We ran r2SCAN-D4//ωB97X-D3(BJ) on the protolysis of Sb(N(CH3)2)3 by CH3OH in the gas phase, giving Sb(N(CH3)2)2(CH3O) and HN(CH3)2 and found that its molar reaction enthalpy ΔrH at T = 298 K is -35.4 kJ mol⁻¹.

We ran ωB97M-V//ωB97X-D3(BJ) on the gas-phase reaction of IrH(CO)3 with HI giving the oxidative-addition product IrH2I(CO)3 (remark: this method missed its lab check on transition metals' reaction enthalpies; the path may end in a higher isomer of the product) and found that its molar reaction enthalpy ΔrH at T = 298 K is -141.3 kJ mol⁻¹, its ΔG_rxn (100 °C, 1 bar) is -83.4 kJ mol⁻¹, its ΔG_rxn (200 °C, 1 bar) is -67.2 kJ mol⁻¹, its ΔG_rxn (300 °C, 1 bar) is -51.0 kJ mol⁻¹ and its ΔG_rxn (400 °C, 1 bar) is -34.9 kJ mol⁻¹.

We ran ωB97M-V//ωB97X-D3(BJ) on In(CH3)3 + GeH2 → In(GeH2CH3)(CH3)2 (insertion, gas phase) and found that its molar reaction enthalpy ΔrH at T = 298 K is -202.4 kJ mol⁻¹, its ΔG_rxn (100 °C, 1 bar) is -147.6 kJ mol⁻¹, its ΔG_rxn (200 °C, 1 bar) is -132.5 kJ mol⁻¹, its ΔG_rxn (300 °C, 1 bar) is -117.4 kJ mol⁻¹ and its ΔG_rxn (400 °C, 1 bar) is -102.4 kJ mol⁻¹.

When the gas-phase reaction of RuCl2(CO)2 with SiH2Cl2 giving the oxidative-addition product Ru(SiH2Cl)Cl3(CO)2 is calculated with PBE0-D3(BJ)//ωB97X-D3(BJ) (ωB97X-V for some structures) (remark: the same calculation in ωB97M-V missed its lab check on transition metals' reaction enthalpies; a species has a lower, rearranged form; a species is a high-lying triplet, not what would really form), the molar reaction enthalpy ΔrH at T = 298 K is 148.7 kJ mol⁻¹.

When the gas-phase reaction of Ru(CH2CHCHCH2)(CO)2 with CH4 giving the oxidative-addition product RuH(CH2CHCHCH2)(CH3)(CO)2 is calculated with PBE0-D3(BJ)//ωB97X-D3(BJ) (remark: the same calculation in ωB97M-V missed its lab check on transition metals' reaction enthalpies; a species has a lower, rearranged form; the path may end in a higher isomer of the product), the molar reaction enthalpy ΔrH at T = 298 K is 37.2 kJ mol⁻¹.

When the silylation channel of the gas-phase HfCl4 + Si2Cl6 reaction leading to Hf(SiCl3)Cl3 + SiCl4 is calculated with CCSD(T)//ωB97X-D3(BJ) (remark: not checked against measurements; an atom bridges the metal and another atom in the product), the molar reaction enthalpy ΔrH at T = 298 K is 104.4 kJ mol⁻¹.

When the gas-phase abstraction Ir(EtCp)(CO)2 + O → Ir(cyclo[C(CH2CH2)CHCHCHCH])(CO)2 + OH is calculated with ωB97M-V//ωB97X-D3(BJ) (remark: this method missed its lab check on transition metals' reaction enthalpies), the molar reaction enthalpy ΔrH at T = 298 K is -6.1 kJ mol⁻¹, the ΔG_rxn (100 °C, 1 bar) is -17.7 kJ mol⁻¹, the ΔG_rxn (200 °C, 1 bar) is -21.3 kJ mol⁻¹, the ΔG_rxn (300 °C, 1 bar) is -25.1 kJ mol⁻¹ and the ΔG_rxn (400 °C, 1 bar) is -28.9 kJ mol⁻¹.

When the gas-phase abstraction Al(CH3CH(CH3)O)(CH3)2 + O → Al(CH3CH(CH3)O)(CH2)(CH3) + OH is calculated with PW6B95-D3(BJ)//ωB97X-D3(BJ), the molar reaction enthalpy ΔrH at T = 298 K is -13.4 kJ mol⁻¹.

We ran ωB97M-V//ωB97X-D3(BJ) on the metathesis reaction BBr2CH2CH3 + Zn(C2H5)2 → BBr(CH2CH3)2 + Zn(C2H5)Br in the gas phase (remark: not checked against measurements) and found that its molar reaction enthalpy ΔrH at T = 298 K is -122.2 kJ mol⁻¹, its ΔG_rxn (100 °C, 1 bar) is -118.1 kJ mol⁻¹, its ΔG_rxn (200 °C, 1 bar) is -117.0 kJ mol⁻¹, its ΔG_rxn (300 °C, 1 bar) is -115.9 kJ mol⁻¹ and its ΔG_rxn (400 °C, 1 bar) is -114.8 kJ mol⁻¹.

When the homogeneous gas-phase protolytic reaction between Al(CH3)ClF and HF producing AlClF2 and CH4 is calculated with PBE0-D3(BJ)//ωB97X-D3(BJ), the molar reaction enthalpy ΔrH at T = 298 K is -154.4 kJ mol⁻¹.

When the addition reaction CrO2Cl2 + CH3OH → Cr(OHCH2O)(OH)Cl2 in the gas phase is calculated with CCSD(T)//ωB97X-D3(BJ) (remark: not checked against measurements), the molar reaction enthalpy ΔrH at T = 298 K is -163.6 kJ mol⁻¹.

When gas-phase protolytic ligand exchange between In(CH3)3 and HN(CH3)2 forming In(N(CH3)2)(CH3)2 and CH4 is calculated with r2SCAN-D4//ωB97X-D3(BJ), the molar reaction enthalpy ΔrH at T = 298 K is -52.8 kJ mol⁻¹.

We ran r2SCAN-D4//ωB97X-D3(BJ) on the gas-phase reaction WF6 + Si(OOH)(OSiH3)3 → W(OOSi(OSiH3)3)F5 + HF (second reactant: a molecular model of a hydroperoxide; surface modeled: silica) (remark: not checked against measurements; the new group bends back onto the metal, which a surface may not allow) and found that its molar reaction enthalpy ΔrH at T = 298 K is 6.9 kJ mol⁻¹.

When the gas-phase protolysis MnCp2 + PH3 → Mn(PH2)Cp + CpH is calculated with PW6B95-D3(BJ)//ωB97X-D3(BJ) (remark: the same calculation in ωB97M-V missed its lab check on transition metals' reaction enthalpies; a ground state's spin is unsure), the molar reaction enthalpy ΔrH at T = 298 K is 69.9 kJ mol⁻¹.

We ran PW6B95-D3(BJ)//ωB97X-D3(BJ) (ωB97X-V for some structures) on the gas-phase reaction Ru(C2H5)Cp(CO)2 + SiH(OSiH3)3 → RuH(C2H5)(CO)2 + Si(OSiH3)3(cyclo[CHCHCHCHCH]) (second reactant: a molecular model of a hydride; surface modeled: silica) (remark: not checked against measurements) and found that its molar reaction enthalpy ΔrH at T = 298 K is 157.4 kJ mol⁻¹.

When the homogeneous gas-phase protolytic reaction between Sn(CH3)4 and N2H4 producing Sn(NH2NH)(CH3)3 and CH4 is calculated with PBE0-D3(BJ)//ωB97X-D3(BJ), the molar reaction enthalpy ΔrH at T = 298 K is -19.8 kJ mol⁻¹.

We ran PW6B95-D3(BJ)//ωB97X-D3(BJ) on the gas-phase insertion WH2Cp2 + SiHCl → WH(SiH2Cl)Cp2 (remark: the same calculation in ωB97M-V missed its lab check on transition metals' reaction enthalpies) and found that its molar reaction enthalpy ΔrH at T = 298 K is -252.0 kJ mol⁻¹.

When the gas-phase reaction (cod)Ir(acac) + SiH2Cl2 → (cod)Ir(SiHCl2) + acacH (Hacac: acetylacetone (enol), acac: acetylacetonate, cod: 1,5-cyclooctadiene) is calculated with ωB97M-V//ωB97X-D3(BJ) (remark: not checked against measurements; an atom bridges the metal and another atom in the product), the molar reaction enthalpy ΔrH at T = 298 K is 104.0 kJ mol⁻¹, the ΔG_rxn (100 °C, 1 bar) is 91.7 kJ mol⁻¹, the ΔG_rxn (200 °C, 1 bar) is 88.6 kJ mol⁻¹, the ΔG_rxn (300 °C, 1 bar) is 85.5 kJ mol⁻¹ and the ΔG_rxn (400 °C, 1 bar) is 82.4 kJ mol⁻¹.

We ran PW6B95-D3(BJ)//ωB97X-D3(BJ) on ligand exchange between WBr5 and SiH3N(CH3)2 to give W(N(CH3)2)Br4 and SiH3Br in the gas phase (remark: not checked against measurements; strong spin-orbit coupling is left out) and found that its molar reaction enthalpy ΔrH at T = 298 K is -64.3 kJ mol⁻¹.

When the gas-phase reaction WF6 + Si(NH2)(OSiH3)3 → W(NH2)F5 + SiF(OSiH3)3 (second reactant: a molecular model of an amino group on oxide; surface modeled: silicon oxynitride) is calculated with PW6B95-D3(BJ)//ωB97X-D3(BJ) (remark: not checked against measurements), the molar reaction enthalpy ΔrH at T = 298 K is -42.1 kJ mol⁻¹.

We ran r2SCAN-D4//ωB97X-D3(BJ) on the homogeneous gas-phase protolytic reaction between Ru(OH)Cl3 and H2O producing Ru(OH)2Cl2 and HCl (remark: the same calculation in ωB97M-V missed its lab check on transition metals' reaction enthalpies) and found that its molar reaction enthalpy ΔrH at T = 298 K is 14.2 kJ mol⁻¹.

We ran PW6B95-D3(BJ)//ωB97X-D3(BJ) on the abstraction reaction (EtCp)Ir(CO)2 + CH3 -> Ir(cyclo[C(CHCH3)CHCHCHCH])(CO)2 + CH4 (gas phase) (remark: the same calculation in ωB97M-V missed its lab check on transition metals' reaction enthalpies) and found that its molar reaction enthalpy ΔrH at T = 298 K is -79.3 kJ mol⁻¹.

We ran PW6B95-D3(BJ)//ωB97X-D3(BJ) on the metathesis reaction SiHCl3 + GeH4 → SiH2Cl2 + GeH3Cl in the gas phase (remark: not checked against measurements) and found that its molar reaction enthalpy ΔrH at T = 298 K is 27.0 kJ mol⁻¹.

When the metathesis reaction HfI4 + SiCl4 → HfClI3 + SiCl3I in the gas phase is calculated with PBE0-D3(BJ)//ωB97X-D3(BJ) (remark: not checked against measurements), the molar reaction enthalpy ΔrH at T = 298 K is 3.4 kJ mol⁻¹.

When the metathesis reaction TaHF4 + BH3 → TaH2F3 + BH2F in the gas phase is calculated with PW6B95-D3(BJ)//ωB97X-D3(BJ) (remark: not checked against measurements), the molar reaction enthalpy ΔrH at T = 298 K is 31.8 kJ mol⁻¹.

When the metathesis reaction VCl4 + Si2H6 → VHCl3 + SiH3SiH2Cl in the gas phase is calculated with PW6B95-D3(BJ)//ωB97X-D3(BJ) (remark: not checked against measurements), the molar reaction enthalpy ΔrH at T = 298 K is 49.1 kJ mol⁻¹.

We ran PBE0-D3(BJ)//ωB97X-D3(BJ) on the gas-phase oxygen transfer Ir(C2H4)(acac) + N2O → IrO(C2H4)(acac) + N2 (acac: acetylacetonate) (remark: the same calculation in ωB97M-V missed its lab check on transition metals' reaction enthalpies; strong spin-orbit coupling is left out) and found that its molar reaction enthalpy ΔrH at T = 298 K is -246.0 kJ mol⁻¹.

We ran CCSD(T)//ωB97X-D3(BJ) on the gas-phase protolysis SiCl3I + HI → SiCl2I2 + HCl and found that its molar reaction enthalpy ΔrH at T = 298 K is 15.4 kJ mol⁻¹.

We ran PW6B95-D3(BJ)//ωB97X-D3(BJ) on the gas-phase addition Mo((CH3)3CN)2Cl2 + N2H4 → Mo((CH3)3CNH)((CH3)3CN)(NH2NH)Cl2 (remark: not checked against measurements) and found that its molar reaction enthalpy ΔrH at T = 298 K is -65.7 kJ mol⁻¹.

We ran ωB97M-V//ωB97X-D3(BJ) on the gas-phase reaction of CoCl2 with SiH2Cl2 giving the oxidative-addition product CoH(SiHCl2)Cl2 (remark: this method missed its lab check on transition metals' reaction enthalpies; a species has a lower, rearranged form) and found that its molar reaction enthalpy ΔrH at T = 298 K is 235.7 kJ mol⁻¹, its ΔG_rxn (100 °C, 1 bar) is 281.8 kJ mol⁻¹, its ΔG_rxn (200 °C, 1 bar) is 294.5 kJ mol⁻¹, its ΔG_rxn (300 °C, 1 bar) is 306.9 kJ mol⁻¹ and its ΔG_rxn (400 °C, 1 bar) is 319.2 kJ mol⁻¹.

When the gas-phase reaction of Pt(CH3)2(CO) with N2H4 giving the oxidative-addition product Pt(CH3)2(NH2)2(CO) is calculated with PBE0-D3(BJ)//ωB97X-D3(BJ) (remark: the same calculation in ωB97M-V missed its lab check on transition metals' reaction enthalpies), the molar reaction enthalpy ΔrH at T = 298 K is -52.7 kJ mol⁻¹.

When the metathesis reaction Ga(CH3)3 + SiCl(CH3)3 → Ga(CH3)2Cl + Si(CH3)4 in the gas phase is calculated with PW6B95-D3(BJ)//ωB97X-D3(BJ) (remark: not checked against measurements), the molar reaction enthalpy ΔrH at T = 298 K is -39.1 kJ mol⁻¹.